The reaction Ge-S + NH3 → Ge-NH2 + H-S of one molecule with one Ge-S bond in GeS2 (amorphous) (one bond chosen as representative, 2.22 Å long, coordination 4 S at the attacked Ge and 2 Ge at the leaving S, angle at that S 100°) was studied in r2SCAN+rVV10 (remark: barely checked against measurements; a learned potential made the glass; other bonds change too; probably about 0.2 eV too low, to judge by coupled cluster on molecules; the highest of 2 saddles; includes the molecule's move from another atom, where it may react more easily), where its transition-state energy above the molecule's lowest state beside the bond equals 1.21 eV. Within r2SCAN meta-GGA, CaO (calcium oxide) (Fm-3m) (tensile loading in the [111] direction, uniaxial stress state) (remark: past the first instability in r2SCAN) is found to have an ε_trans (⊥ load, ⊥ [1-10]) at ε_axial = +20% of -1.9 %, an ε_trans (⊥ load, ⊥ [1-10]) at ε_axial = +22.5% of -1.7 %, an ε_trans (⊥ load, ⊥ [1-10]) at ε_axial = +25% of -1.5 %, an ε_trans (⊥ load, ⊥ [1-10]) at ε_axial = +27.5% of -1.1 %, an ε_trans (⊥ load, ⊥ [1-10]) at ε_axial = +30% of -0.7 % and an ε_trans (⊥ load, ⊥ [1-10]) at ε_axial = +32.5% of -0.4 %. A surface Pt atom (bonded to H and 9 Pt, and to C of the adsorbate; 0.2 Å above the adsorbate-free surface's top heavy atom) beside reacted dicobalt hexacarbonyl tert-butylacetylene (split into C12H9Co2O6 (on Pt) and H (on Pt)) on bare Pt(111) (coverage 0.94 per nm²) was studied in r2SCAN on r2SCAN+rVV10 geometries (remark: other products may be lower), where its ground-state QTAIM charge of Pt equals 0.09 e and its Q_Bader of Pt (final state, incl. core-hole charge) equals 0.15 e. Within RPBE on r2SCAN geometries, vacancy-assisted Ru migration in intermetallic IrAl (Pm-3m) (substitutional on the Ir site, paired with V_Ir) (remark: not checked against measurements; an upper bound; activation energies built on it missed their lab check) is found to have an E_m (3D) of 4.76 eV and an energy of the highest solute–vacancy exchange transition state above the lowest-energy solute–vacancy pair of 4.76 eV. The recoil ejection of ZrCl3 from the surface of (-111) surface of monoclinic ZrO2, originally clean, then Cl-substituted (O replaced by 2 Cl, 5.3 per nm²) (ZrCl3 recoiling as a unit along the outward normal, bound to the surface by 3 Zr–Cl bonds, its Zr initially 1.59 Å below the uppermost atom, 1.33 nm² supercell at 0 K) was studied in r2SCAN molecular dynamics (remark: not checked against measurements), where its estimated kinetic energy of outward center-of-mass motion of escaped ZrCl4 for a recoil of 2.143 eV equals 0.06 eV, its estimated kinetic energy of outward center-of-mass motion of escaped ZrCl4 for a recoil of 2.261 eV equals 0.11 eV, its estimated kinetic energy of outward center-of-mass motion of escaped ZrCl4 for a recoil of 2.52 eV equals 0.20 eV, its estimated kinetic energy of outward center-of-mass motion of escaped ZrCl4 for a recoil of 3.145 eV equals 0.45 eV, its estimated kinetic energy of outward center-of-mass motion of escaped ZrCl4 for a recoil of 5.241 eV equals 1.75 eV and its estimated kinetic energy of outward center-of-mass motion of escaped ZrCl4 for a recoil of 8.735 eV equals 3.97 eV. Ru(dmpd)2 adsorbed on Ru(0001) precovered with 7.5 O per nm² (1.59 nm² cell, dmpd: 2,4-dimethylpentadienyl) was studied in rev-vdW-DF2 (remark: this method missed its lab check on clean surfaces), where its shift in adsorption energy vs. the clean surface (positive if weaker) equals 0.34 eV. A Zr atom (bonded to 4 Cl, and to Ge of the surface) of intact adsorbed ZrCl4 on bare Ge(100) p(2×2) surface with tilted dimers (surface coverage 0.78 nm⁻²) was studied in r2SCAN on r2SCAN+rVV10 geometries (remark: less sure, as electrons probably drifted into a level that the hole pulls down), where its Q_Bader of Zr (final state, incl. core-hole charge) equals 1.94 e and its Bader electrons gained by the adsorbate upon core-hole creation (overestimates the charge transfer) equals 0.70. Within r2SCAN meta-GGA, PdSi (palladium silicide) (Pnma) (MnP structure with b < a < c, sheared on the (001) plane in the [010] direction, remaining stresses relaxed to zero) (remark: this method missed its lab check; the structure may change to another form before the highest stress; in r2SCAN an instability sets in before the peak) is found to have an ideal shear strength (ISS) taken as the first peak in true stress of 8.89 GPa and a normalized ideal shear strength τ_max/G of 0.102.